DFT results

r²SCAN+rVV10 with HSE06 band edges predicts that Au(111) on CaF2(111) (remark: this method failed a lab check: a barrier's change between two metals on one substrate) has an electron barrier of 4.57 eV and a hole barrier of 4.92 eV. r²SCAN+rVV10 gives TiSi2(001) [Cmcm]/Mo3Si(100), lattice match 2 a work of separation of 3.75 J/m², a shortest distance across of 2.40 Å and a contact potential of 0.501 eV. r²SCAN+rVV10 with HSE06 band edges gives I4mm BaSrTi2O6(110) [perovskite (100)] on I4mm Pb2ZrTiO6(110) [perovskite (100)] a valence offset (film less substrate) of -0.602 eV. r²SCAN+rVV10 gives Mo3Ga(110)/LiPb(01-12) a work of separation of 2.55 J/m², a shortest distance across of 2.75 Å and a contact potential of 0.155 eV. r²SCAN+rVV10 with HSE06 band edges gives R-3m RbPrSe2(10-14) on I-42d CuBS2(101), fit 2 (remark: 4f levels left out) a valence offset (film less substrate) of -0.641 eV and a conduction offset (film less substrate) of -0.863 eV. r²SCAN+rVV10 with HSE06 band edges predicts that the AlAs(110)/Rb2HgO2(001) interface, lattice match 2 has a valence offset (film less substrate) of -0.786 eV and a conduction offset (film less substrate) of -2.20 eV. r²SCAN+rVV10 gives the Au(001)–BiOCl(001) (matlockite type) interface (remark: this method failed a lab check: a work of adhesion's change between two substrates) a work of separation of 0.430 J/m², a work of adhesion (at most twice the metal's surface energy) of 0.428 J/m² and a contact angle of 134 degrees. r²SCAN+rVV10 gives Fm-3m Al(100) on Fm-3m TbAs(100) a work of separation of 1.11 J/m², a shortest distance across of 2.53 Å and a contact potential of 0.324 eV.